DFT-PBEsol run on YZn6Sb [P4/mmm] finished: density of states within about 0.2 eV of the Fermi level = 0.452 states/eV per atom